r2SCAN+D4 predicts that the MgZn5O6 (100) surface (#12) (d_slab = 6.4 Å) has a surface formation energy of 1.04 J/m².

MEAM (force field) predicts that Co2Pt3 (#139) (remark: without LO-TO splitting) has a highest Γ-point phonon frequency of 214 cm⁻¹.

MS-B86bl predicts that a neutral F interstitial in Rb2TeO4 (I4/mmm) (35-atom cell) has a net magnetic moment of the simulation cell (spin only) of 1 μ_B and a largest on-site spin moment of 0.138 μ_B.

r2SCAN+D3(BJ) predicts that Si substituting for In in CuAu-ordered CuInS2 (P-4m2) (1 in 8) has a ΔE_sub of 1.61 eV.